formula; symmetry; system; functional; remark; substitution energy E_sub [eV]
hexagonal hafnium indium antimonide Hf10In3Sb3; P-62m; point defect Sn_{In}, on 1 of 6 sublattice sites; optB88-vdW; doubtful: it includes the strain energy of another functional's geometry; -0.12